## monoclinic ZrO2, La–Sc defect pair (La_Zr–Sc_Zr), charge -1, spin 1/2, about C1 symmetry, nucleus: Sc with 7 O at 2.03 to 2.66 Å, part of the defect, 2.04 Å from the atom with the most spin
HSE06 hybrid DFT results
remark: transition-metal guests' couplings missed their lab check; this charge is never the stable one
scandium-45 isotropic hyperfine constant: -12.0 MHz
b(⁴⁵Sc) (where A_∥ = a + 2b): 0.88 MHz

## wurtzite AlN in P63mc, B–Sc defect pair (B_Al–Sc_Al), charge -1, spin 1/2, about C1 symmetry, nucleus: Sc with 5 N at 2.08 to 2.86 Å, part of the defect and with the most spin
HSE06 hybrid DFT results
remark: transition-metal guests' couplings missed their lab check; the orbital term is left out, and may be large
scandium-45 isotropic hyperfine constant: 34.0 MHz
b(⁴⁵Sc) (where A_∥ = a + 2b): 20.3 MHz

## HfZrO4 in Pc, Sc–H defect pair (Sc_Hf–H_i), polar orthorhombic phase, Hf and Zr in alternate (001) planes, charge -1, spin 1/2, about C1 symmetry, nucleus: Sc with 7 O at 2.10 to 2.32 Å and 1 H at 2.36 Å, part of the defect, 3.77 Å from the atom with the most spin
DD-PBE0 on HSE06 geometries results
remark: transition-metal guests' couplings missed their lab check; this charge is never the stable one
scandium-45 isotropic hyperfine constant: -3.32 MHz
b(⁴⁵Sc) (where A_∥ = a + 2b): -0.49 MHz

## HfO2 in Pca21, Sc–H defect pair (Sc_Hf–H_i), charge -1, spin 1/2, about C1 symmetry, nucleus: Sc with 7 O at 2.11 to 2.31 Å and 1 H at 2.39 Å, part of the defect, 2.39 Å from the atom with the most spin
PBEsol on HSE06 geometries results
remark: transition-metal guests' couplings missed their lab check; this charge is never the stable one; the electron may be partly the host's own
scandium-45 isotropic hyperfine constant: -3.44 MHz
b(⁴⁵Sc) (where A_∥ = a + 2b): -0.54 MHz

## MgO in Fm-3m, Sc on Mg's site next to a vacancy of Mg, charge +2, spin 3/2, about C2v symmetry, nucleus: Sc with 6 O at 2.05 to 2.17 Å, part of the defect, 3.57 Å from the atom with the most spin
HSE06 hybrid DFT results
remark: transition-metal guests' couplings missed their lab check
scandium-45 isotropic hyperfine constant: -0.18 MHz
b(⁴⁵Sc) (where A_∥ = a + 2b): 0.16 MHz